Computed values

According to rev-vdW-DF2//r2SCAN+rVV10, the removal of one surface atom as GeO(g) on Ge(111), with one Cl on each top Ge atom, after adsorbing 0.8 O per nm² (1.25 nm² cell) (remark: not checked against measurements; a rebuilt layer, which a real surface needn't reach; an upper bound) has a removal energy at the easiest site found, with any ligands taken from the surface of 2.43 eV.
At the rev-vdW-DF2//r2SCAN+rVV10 level, the removal of one surface atom as GaF3(g) on bare GaAs(110) following fluorine adsorption, 8.9 × 10¹⁴ cm⁻² F added (simulation cell with a 1.35 nm² cross-section parallel to the surface) (remark: not checked against measurements; a rebuilt layer, which a real surface needn't reach; an upper bound) shows a removal energy at the easiest site found, with any ligands taken from the surface of 2.11 eV.
At the RPBE//r2SCAN+rVV10 level, the removal of one surface atom as SiI(g) on H-terminated Si(110) (one H per top Si atom) with 9.6 H per nm² replaced by I (simulation cell with a 1.25 nm² cross-section parallel to the surface) (remark: not checked against measurements; a rebuilt layer, which a real surface needn't reach; an upper bound) shows a removal energy at the easiest site found, with any ligands taken from the surface of 3.08 eV.
According to rev-vdW-DF2//r2SCAN+rVV10, the removal of one surface atom as ZrBr(g) on bare ZrN(100) following bromine adsorption, 4.8 × 10¹⁴ cm⁻² Br added (simulation cell with a 0.84 nm² cross-section parallel to the surface) (remark: not checked against measurements; an upper bound) has a removal energy at the easiest site found, with any ligands taken from the surface of 8.70 eV.